DFT results

Calculations on trigonal Y2EuSe3 (P-3m1) with r2SCAN+rVV10 yield an Y–Se nearest-neighbor distance of 2.86 Å and a Eu–Se nearest-neighbor distance of 2.99 Å.